## amorphous In-Ga oxide (In:Ga = 1:2), O atom (bonded to 1 In and 2 Ga at 1.83 to 2.14 Å) (the higher in coupling of 2 such), defect-free, quenched sample 8
r2SCAN meta-GGA results
remark: such values missed their lab check; a learned potential made the glass
¹⁷O quadrupole coupling C_Q (eQV_zz/h): 5.84 MHz
electric-field-gradient (EFG) asymmetry η: 0.36

## amorphous oxide of In and Ga in the atomic ratio 2:1, O atom (bonded to 3 In and 1 Ga; 3.79 Å from the defect) at interstitial H (charge -1; as a hydroxyl; nearest metals In at 2.5 Å, In at 2.7 Å, In at 2.7 Å, In at 2.7 Å and In at 2.8 Å)
LAK on r²SCAN geometries results
remark: such values missed their lab check; a learned potential made the glass; metals trap two of the electrons, and in HSE06 such forms are almost never as stable as charge +1; includes a lasting rearrangement of the glass
¹⁷O quadrupole coupling C_Q (eQV_zz/h): -2.38 MHz

## amorphous 1:2:1 indium-gallium-zinc oxide, O atom (bonded to 2 In and 2 Ga; 3.64 Å from the defect) at interstitial H (charge +1; as a hydroxyl; nearest metals Ga at 2.3 Å, In at 2.6 Å, Ga at 2.8 Å, Ga at 2.8 Å and Ga at 2.9 Å)
r2SCAN meta-GGA results
remark: such values missed their lab check; a learned potential made the glass
¹⁷O quadrupole coupling C_Q (eQV_zz/h): 1.81 MHz
electric-field-gradient (EFG) asymmetry η: 0.84

## amorphous In-Ga oxide (In:Ga = 1:1), O atom (bonded to 1 In and 2 Ga; 3.32 Å from the defect) at an O vacancy (charge +2; the missing O was bonded to 2 In and 1 Ga; nearest metals In at 2.3 Å, In at 2.4 Å, Ga at 3.3 Å, In at 3.4 Å and In at 3.6 Å)
HSE06 on r²SCAN geometries results
remark: such values missed their lab check; a learned potential made the glass
¹⁷O quadrupole coupling C_Q (eQV_zz/h): 5.58 MHz

## amorphous 1:3:2 indium-gallium-zinc oxide, O atom (bonded to 2 Ga and 1 Zn; 2.87 Å from the defect) at an O vacancy holding two H (charge 0; as two H on metals; the missing O was bonded to 1 Ga and 3 Zn; nearest metals Zn at 1.7 Å, Zn at 2.0 Å, Ga at 2.3 Å, Zn at 2.9 Å and Ga at 3.2 Å)
r2SCAN meta-GGA results
remark: such values missed their lab check; a learned potential made the glass
¹⁷O quadrupole coupling C_Q (eQV_zz/h): 4.00 MHz
electric-field-gradient (EFG) asymmetry η: 0.81

## amorphous oxide of Ga and Zn in the atomic ratio 2:1, O atom (bonded to 2 Ga and 2 Zn; 2.47 Å from the defect) (the higher in coupling of 2 such) at an O vacancy with one H 2.5 Å away (charge -1; as H on metal; the missing O was bonded to 2 Ga and 2 Zn; the metals nearest to the vacant site are Zn at 1.6 Å, Ga at 2.1 Å, Ga at 2.2 Å, Zn at 2.4 Å and Ga at 3.6 Å)
LAK on r²SCAN geometries results
remark: such values missed their lab check; a learned potential made the glass; metals trap two of the electrons
¹⁷O quadrupole coupling C_Q (eQV_zz/h): -2.58 MHz

## amorphous oxide of In and Zn in the atomic ratio 5:1, O atom (bonded to 4 In; 3.78 Å from the defect) at interstitial H (charge -1; as a hydroxyl; nearest metals In at 2.4 Å, In at 2.7 Å, In at 2.8 Å, In at 2.8 Å and Zn at 3.2 Å)
r2SCAN meta-GGA results
remark: such values missed their lab check; a learned potential made the glass; it may ionize in a larger cell; metals trap two of the electrons, and in HSE06 such forms are almost never as stable as charge +1; includes a lasting rearrangement of the glass
¹⁷O quadrupole coupling C_Q (eQV_zz/h): 2.11 MHz
electric-field-gradient (EFG) asymmetry η: 0.73

## amorphous In-Ga-Zn oxide (In:Ga:Zn = 2:3:1), O atom (bonded to 2 In and 1 Ga; 2.33 Å from the defect) at interstitial H (charge +1; as a hydroxyl; nearest metals Ga at 2.5 Å, In at 2.6 Å, In at 2.8 Å, In at 2.8 Å and In at 3.1 Å)
LAK on r²SCAN geometries results
remark: such values missed their lab check; a learned potential made the glass
¹⁷O quadrupole coupling C_Q (eQV_zz/h): 4.66 MHz